Computed values

[DFT (r2SCAN)] NdNiGa (Pnma): occupation n_5d per Nd atom = 2.4, centre of gravity of the occupied Nd 5d states with respect to the Fermi energy = -2.24 eV, occupation n_3d per Ni atom = 8.8, centre of gravity of the occupied Ni 3d states with respect to the Fermi energy = -1.86 eV, occupation n_4s per Ga atom = 1.2, centre of gravity of the occupied Ga 4s states with respect to the Fermi energy = -6.59 eV
[r²SCAN+U+rVV10] Fe1 I4 Li1 (P-42c, #112): occupation n_3d per Fe atom = 6.1, centroid of the occupied Fe 3d PDOS (E_VBM = 0) = -5.48 eV, occupation n_5p per I atom = 5.4, centroid of the occupied I 5p PDOS (E_VBM = 0) = -1.38 eV
[DFT (r2SCAN)] Ni5RhZn6 (Cmmm): occupation n_3d per Ni atom = 9.1, centre of gravity of the occupied Ni 3d states with respect to the Fermi energy = -1.81 eV, occupation n_4d per Rh atom = 8.8, centre of gravity of the occupied Rh 4d states with respect to the Fermi energy = -2.65 eV, occupation n_3d per Zn atom = 10, centre of gravity of the occupied Zn 3d states with respect to the Fermi energy = -7.41 eV
[DFT (r2SCAN)] B6 Mg2 Rh1 (Pbam, #55): occupation n_4d per Rh atom = 8.0, centre of gravity of the occupied Rh 4d states with respect to the Fermi energy = -4.08 eV, occupation n_2p per B atom = 2.8, centre of gravity of the occupied B 2p states with respect to the Fermi energy = -4.49 eV